Computed values

Q: What does GGA-PBEsol give for Ga3NPAs (Cm)?
A: The ΔHf is -0.30 eV/atom.

Q: What does GGA-PBEsol give for TiSn3S8 (R-3m)?
A: The ΔHf is -0.62 eV/atom.

Task: estimate the MACE-MPA-0 (machine-learned potential) result for Al2Ga6PAs7 (Cm).
Answer: ΔHf -0.40 eV/atom

Q: What does vdW-DF-cx give for V2MnCo (P4/mmm)?
A: The ΔHf is -0.21 eV/atom.

Task: estimate the GGA-PBE result for β-quartz germanium dioxide (P6222).
Answer: ΔHf -1.50 eV/atom
Experimentally, GeO2 (amorphous) has a formation enthalpy of -128.3 kcal/mol (298 K, glass).

Task: estimate the revTPSS result for thortveitite (scandium disilicate) (C2/m) (remark: doubtful: it includes the strain energy of another functional's geometry).
Answer: ΔHf -3.20 eV/atom

Q: What does GGA-PBE give for ReWMo2P4As4 (P1) (remark: doubtful: it includes the strain energy of another functional's geometry)?
A: The ΔHf is -0.24 eV/atom.

Q: What does PBE+D3(BJ) give for In2SbBi (P4mm)?
A: The ΔHf is -0.01 eV/atom.

Q: What does LDA give for YAgSi (P-62m) (remark: doubtful: it includes the strain energy of another functional's geometry)?
A: The ΔHf is -0.67 eV/atom.

Q: What does revPBE+D3(BJ) give for a 2D form of Ga6Te5Se (remark: doubtful: it includes the strain energy of another functional's geometry)?
A: The ΔHf is -0.23 eV/atom.

Q: What does LDA give for Zr3Ru2WSi3 (Amm2) (remark: doubtful: it includes the strain energy of another functional's geometry)?
A: The ΔHf is -0.86 eV/atom.

Q: What does PET-OMat-S+D3(BJ) (machine-learned potential) give for HfZr2S6 (C2/m)?
A: The ΔHf is -1.68 eV/atom.

Task: estimate the PET-MAD-S 1.6 (machine-learned potential) result for Sn4Si3Ge5 (Cm).
Answer: ΔHf 0.08 eV/atom

Task: estimate the PET-OMat-S (machine-learned potential) result for PdAgCuIn (P3m1).
Answer: ΔHf 0.00 eV/atom

Task: estimate the GGA-PBE result for CsKH6SnO6 (R3).
Answer: ΔHf -1.33 eV/atom

Q: What does GGA-PBE give for SnSb2Te4 (R-3m) (remark: doubtful: it includes the strain energy of another functional's geometry)?
A: The ΔHf is -0.17 eV/atom.
When SnSb2Te4 (R-3m) is measured, the formation enthalpy is -140.4 kJ/mol (298 K, EMF).

Q: What does GGA-PBEsol give for Mn2Fe2Pt5Ni7 (P2)?
A: The ΔHf is -0.18 eV/atom.

Q: What does GGA-PBE give for GeHf4SnN8 (Pm)?
A: The ΔHf is -0.88 eV/atom.

Q: What does GGA-PBEsol give for CuNi (P4/mmm)?
A: The ΔHf is 0.01 eV/atom.

Task: estimate the GGA-PBE result for YScInN3 (Imm2).
Answer: ΔHf -1.06 eV/atom

Q: What does PBE+D3(BJ) give for HfTeS2 (P21/m)?
A: The ΔHf is -1.19 eV/atom.

Task: estimate the r²SCAN result for Mg6CdZnO8 (P2/m).
Answer: ΔHf -2.59 eV/atom

Task: estimate the GGA-PBEsol result for LiRuIn2 (Fm-3m).
Answer: ΔHf -0.16 eV/atom

Task: estimate the r²SCAN result for ferroelectric LiTaO3 (R3c) (remark: doubtful: it includes the strain energy of another functional's geometry).
Answer: ΔHf -2.93 eV/atom
When it is measured, the formation enthalpy is -1419.2 kJ/mol (hexagonal, 298 K).